Simulation summary

| Compound | Case | Functional | Energy of substitution [eV] |
|---|---|---|---|
| A15 V₃Pd | Fe-on-Pd substitution (Fe_Pd), 1 in every 8 substituted | hybrid DFT (HSE06) | 0.9 |